With r²SCAN, we obtain for a (110)-oriented surface of cubic FeVSb a surface formation energy of 1.48 J/m^2. Calculations on a (01-11)-oriented surface of Ca2SF2 in P-3m1, trigonal with r²SCAN yield a surface formation energy of 0.47 J/m^2. Measurements on TiC (Fm-3m) find a mean surface energy of 1.19 J/m² (polycrystal). With r²SCAN, we obtain for the (100) surface of rock-salt TiC in Fm-3m a surface formation energy of 1.78 J/m^2. Calculations on a (21-30)-oriented surface of Hf3Te4 (hafnium telluride) in P63/m, hexagonal with r²SCAN yield a surface formation energy of 0.69 J/m^2. Calculations on a (11-1)-oriented surface of Pd5P (palladium phosphide) in C2/m, monoclinic with r²SCAN yield a surface formation energy of 1.45 J/m^2. Calculations on the (100) surface of Li3Co3Ti6O16 in P21 with r²SCAN yield a surface formation energy of 0.97 J/m^2. With r²SCAN, we obtain for the (100) surface of ScNi4Si in Cmmm (no spin) a surface formation energy of 2.14 J/m^2. With r²SCAN, we obtain for a (10-11)-oriented surface of ScMn6GaGe5 (scandium manganese gallium germanide) in P-6m2, hexagonal a surface formation energy of 1.43 J/m^2. Calculations on a (10-13)-oriented surface of NaRhTe2 (sodium rhodium telluride) in P-3m1, trigonal with r²SCAN yield a surface formation energy of 0.45 J/m^2. With r²SCAN, we obtain for the (001) surface of Rb2Au5In3 in C2/m a surface formation energy of 0.43 J/m^2. Calculations on a (11-1)-oriented surface of SrLiB3S6 in Cc, monoclinic with r2SCAN+rVV10 yield a surface formation energy of 0.42 J/m^2. Calculations on a (103)-oriented surface of ErNi3Si (erbium nickel silicide) in I4mm, tetragonal (no spin) with r²SCAN yield a surface formation energy of 1.88 J/m^2. With r2SCAN+rVV10, we obtain for the (10-17) surface of Pb4SnSe5 in R-3m a surface formation energy of 0.37 J/m^2. Calculations on a (10-12)-oriented surface of Hf2ZrB6 (hafnium zirconium boride) in P6/mmm, hexagonal with r²SCAN yield a surface formation energy of 3.41 J/m^2. With r²SCAN, we obtain for a (101)-oriented surface of FeCoB (iron cobalt boride) in Ima2, orthorhombic a surface formation energy of 2.70 J/m^2. With r²SCAN, we obtain for a (11-20)-oriented surface of Cu3In intermetallic in P63/mmc, hexagonal a surface formation energy of 1.18 J/m^2. Calculations on a (101)-oriented surface of Lu6Ni2Sn intermetallic in Immm, orthorhombic (no spin) with r²SCAN yield a surface formation energy of 1.25 J/m^2. Experimentally, TaC (phase not stated) has a mean surface energy of 1.29 J/m² (1373 K). With r²SCAN, we obtain for a (100)-oriented surface of cubic TaC a surface formation energy of 1.68 J/m^2. Calculations on the (001) surface of GdNiO3 in Pnma with r²SCAN yield a surface formation energy of 1.51 J/m^2. With r²SCAN, we obtain for a (310)-oriented surface of RuNbO4 (ruthenium niobium oxide) in I41md, tetragonal a surface formation energy of 1.42 J/m^2. Calculations on a (102)-oriented surface of TiCrMn intermetallic in Amm2, orthorhombic with r²SCAN yield a surface formation energy of 2.53 J/m^2. Calculations on a (100)-oriented surface of BaSrO2 (barium strontium oxide) in Fd-3m, cubic with r²SCAN yield a surface formation energy of 0.47 J/m^2. Calculations on a (33-1)-oriented surface of Cu6I5Br in Cm, monoclinic with r2SCAN+rVV10 yield a surface formation energy of 0.25 J/m^2. Calculations on a (310)-oriented surface of brownmillerite-type Al2Ca2O5 with r²SCAN (remark: may be polar) yield a surface formation energy of 1.64 J/m^2. With r2SCAN+rVV10, we obtain for a (102)-oriented surface of BeMgSi2P4 in I-4, tetragonal a surface formation energy of 1.12 J/m^2. With r2SCAN+rVV10, we obtain for a (010)-oriented surface of K2Ag2HfTe4 (potassium silver hafnium telluride) in C222, orthorhombic (remark: may be polar) a surface formation energy of 0.69 J/m^2. With r2SCAN+rVV10, we obtain for a (211)-oriented surface of NaGaTe2 (sodium gallium telluride) in I4/mcm, tetragonal a surface formation energy of 0.36 J/m^2. Calculations on a (0001)-oriented surface of Sb2TeBr in R-3m, rhombohedral with r2SCAN+rVV10 yield a surface formation energy of 0.14 J/m^2. With r²SCAN, we obtain for the (101) surface of tetragonal Fe3B in I-4 a surface formation energy of 2.61 J/m^2. Calculations on a (100)-oriented surface of Mn3Co intermetallic in Cmcm, orthorhombic with r²SCAN yield a surface formation energy of 1.98 J/m^2. Calculations on a (211)-oriented surface of C15 Pt2Na with r²SCAN yield a surface formation energy of 1.42 J/m^2. Calculations on the (112) surface of PbTe2 in I4/mcm with r2SCAN+rVV10 yield a surface formation energy of 0.33 J/m^2.